otherwise clean Si(001)-(2×1) surface, reaction C2H5* → H* + C2H4(g) (β-hydride elimination; the group's β H atom goes to a surface Si atom that is two bonds from its site) at the two atoms of one dimer (Si-C2H5 and Si-H), 2.36 nm² cell / r²SCAN+rVV10 (remark: a state with two lone dangling bonds may have a lower, spin-polarized form) / zero-point energy correction to the reaction energy to the separated products: -0.18 eV